Computed values

Within optB86b-vdW, 5L WS₂ with AbA-BcB-CaC-AcA-CaC stacking (stacking listed bottom to top, anions in uppercase) (remark: not checked against measurements; this method probably binds layers somewhat too strongly) is found to have an Eb per interface of 25.26 meV/Å^2.